DFT results

| Formula | Case | Functional | Remark | Soft-mode share of the ionic permittivity along b | Soft-mode share of the ionic permittivity along c |
|---|---|---|---|---|---|
| (111)-oriented SrTiO3/CaHfO3 perovskite superlattice | 2:2 layering, zero stress, R3, pc axes labelled a ≤ b ≤ c | LDA | the same calculation in r2SCAN+rVV10 missed its lab check; the cell is polar, so this may be a frozen ferroelectric's response; omits the quantum motion that keeps real SrTiO3 non-polar | 0.15 | 0.15 |